Simulation summary

Calculations on the barium manganese iridium oxide Ba2MnIrO6 (Fm-3m) with r2SCAN+U yield a root-mean-square displacement of Ba along one axis at 0 K of 0.036 Å, a root-mean-square displacement of Mn along one axis at 0 K of 0.044 Å, a root-mean-square displacement of Ir along one axis at 0 K of 0.026 Å and a root-mean-square displacement of O along one axis at 0 K of 0.065 Å. With r²SCAN, we obtain for MgScON (P4/mmm) a maximum polar-mode LO frequency ω_LO of 714 cm-1. Calculations on CdI2-type TiCl2 (P-3m1) with r2SCAN+U+rVV10 and HSE06 yield a maximum polar-mode LO frequency ω_LO of 322 cm-1. Calculations on TiOF2 (C222_1) with r2SCAN and r2SCAN+rVV10 yield an optical permittivity ε_opt of 3.69, an ε_0 − ε_∞ of 19.1, a refr. index of 1.92, a birefringence of 0.286, a R (below E_g) of 0.099 and a high-frequency polarizability α_∞ of 5.46 Å³ per formula unit.